crystal  symmetry  case  theory  remark  result
bare rutile TiO2(110)  -  ordered monolayer of the phosphonic acid C18H39O3P (R-PO(OH)2 → RPO3H* + H*, R = octadecyl, H* on a surface anion), 5.23 molecules per nm², 2 per cell  rev-vdW-DF2  sensitive to the slab's thickness; not every molecule is bonded to the surface; protons moved, so the layer isn't quite the equation's product  number of gauche bonds in the tails 0 per cell; mean number of bonds to the surface 1 per molecule; mean bond length from the molecule's O to the surface's Ti 2.08 Å
TiSi2  Cmcm  point defect Ar_i, under 1 bar of Ar, if no compound forms  RPBE on rescaled r2SCAN geometries  not checked against measurements; the lowest interstitial has a host atom off its site, which may take a high barrier to reach; the small cell strains the interstitial, raising its energy  log10 of the solubility in Ar atoms per host atom (100 °C) -151.7; log10 of the solubility in Ar atoms per host atom (400 °C) -87.2; log10 of the solubility in Ar atoms per host atom (800 °C) -57.2
rutile SnO2(110), hydroxylated with 4.7 terminal OH/nm² and 4.7 bridging OH/nm²  -  reaction O-GaEt2* + H2O → O-GaEt(OH)* + C2H6 (co-reactant's ligand exchange; following O-H* + GaEt3 → O-GaEt2* + C2H6; the grafted Ga is bonded to one O and one OH of the surface), 1.29 nm² cell  transition-state theory on r2SCAN+rVV10  this method missed its lab check on barriers; sensitive to the slab's thickness  log10 of the rate of crossing the barrier in s⁻¹ (from the gas at 1 Torr, per free site, 100 °C) -3.8; log10 of the rate of crossing the barrier in s⁻¹ (from the gas at 1 Torr, per free site, 200 °C) -2.6; log10 of the rate of crossing the barrier in s⁻¹ (from the gas at 1 Torr, per free site, 300 °C) -1.8; log10 of the rate of crossing the barrier in s⁻¹ (from the gas at 1 Torr, per free site, 400 °C) -1.2; log10 of the rate constant of crossing the barrier in s⁻¹ (from the adsorbed state, 100 °C) -2.6; log10 of the rate constant of crossing the barrier in s⁻¹ (from the adsorbed state, 200 °C) 0.5
amorphous GeS2  -  reaction Ge-S + H2 → Ge-H + H-S of one molecule with one Ge-S bond, at one 2.26 Å bond picked as typical, with the attacked Ge bonded to 4 S, and the leaving S to 2 Ge at an angle of 82° to the bond  PBE0-D3(BJ) on r2SCAN+rVV10 geometries  not checked against measurements; a learned potential made the glass  energy of the molecule beside the bond before it reacts (relative to the free gas and the empty glass) 0.20 eV